Simulation summary

With r2SCAN meta-GGA, we obtain for Cu3Se2 [Cmm2] (-3.6% biaxial strain in the (001) plane) a DOS near E_F (about ±0.2 eV) of 0.761 states/eV per atom, a strain energy E_s of 10.32 meV per atom and an average in-plane stress (σ_xx + σ_yy)/2 (tensile > 0) of -2.552 GPa.
Calculations on a 2D form of TaSe2 (uniaxial ΔL/L_0 = -1% along the in-plane direction orthogonal to a shortest lattice vector) with WC yield a DOS near E_F (about ±0.2 eV) of 0.797 states/eV per atom, a strain energy E_s of 0.984 meV per atom and a σ_2D (uniaxial, tensile positive) of -0.901 N/m.
Calculations on beta-Si3N4 with WC yield a computed energy band gap of 4.03 eV. When Si3N4 (amorphous) is measured, the band gap is 5.0 eV (stoichiometric).
With DFT (PBEsol), we obtain for Sc2GeSiO7 [Cm] (at 12 GPa) a mean atomic volume of 10.9 Å^3/atom.
Calculations on ScAlO3 [Cm, #8] (-0.8% uniaxial deformation along [100]) with r2SCAN meta-GGA yield a longest Al–X distance (X = first-shell neighbor) of 2.039 Å and a mean ε_trans of 0.225 %.
With DFT-LDA, we obtain for VAu4 [I4/m, #87] ((110) in-plane biaxial strain of +2.4%) a magnetic moment per atom of 0.36 μB/atom. As measured, unstrained VAu4 (I4/m) has a saturation moment per atom of 0.2 μB (approximate, one of several experimental values).
With DFT (PBE), we obtain for Pb4SSeTe2 [Pmm2] (+1.6% biaxial strain in the (010) plane) an electron effective mass of 0.14 m_0.
With PBE+D3(BJ), we obtain for VBr2 [P-3m1, #164] (lattice parameters set to VI2 values) (remark: doubtful) a reciprocal of the direction-averaged inverse hole effective mass of 3.685 m_0.
Calculations on cubic PbZrO3 [Pm-3m] with PBE+U yield a computed E_g (direct) of 2.436 eV.
With DFT (PBE), we obtain for In4NP3 [R3m] (-1% uniaxial strain along [1-100]) a strain energy E_s of 0.526 meV per atom and an applied uniaxial stress (σ > 0 for tension) of -0.738 GPa.
With DFT-LDA, we obtain for LaMn3Si2 [P6/mmm, #191] (opposite spins on successive (0001) layers) a magnetic moment per atom of 0.00 μB/atom.
Calculations on SrAl2ZrO6 [R32, #155] (pressurized to 12 GPa) with DFT (PBEsol) yield a computed energy band gap of 3.60 eV.